## cubic SrTiO$_{3}$ [#221]
a symmetry test for polarity (on r2SCAN's structure) results
theoretical polarization switching field: 0 MV/cm

## hexagonal BaMg$_{3}$Zn$_{2}$(30-31) surface [#191]
DFT-r2SCAN results
surface energy per unit area: 0.71 J/m2